Computed values

With HSE06 at r2SCAN's lattice, we obtain for a N-on-Al antisite in wurtzite AlN (q = 0, point group Cs) a ⟨d(N–N)⟩ over 3 N neighbors of the defect N of 1.529 Å.
With PBEsol at r2SCAN's lattice, we obtain for a N-on-Ga antisite in wurtzite GaN (q = +1, C3v) a ⟨d(N–N)⟩ over 3 N neighbors of the defect N of 1.470 Å.
Calculations on N on Si's site in β-Si3N4 in P63/m (charge 0, C1 symmetry) with PBEsol at r2SCAN's lattice (remark: further local modes may be missing) yield a ⟨d(N–N)⟩ over 3 N neighbors of the defect N of 1.434 Å.